Simulation summary

## Mn₂TaSe₆ (C2/m, No. 12)
r2SCAN+rVV10 results
resistivity times mean free path along worst axis: 118 ×10⁻¹⁶ Ω m²
spin polarisation of current: 39 %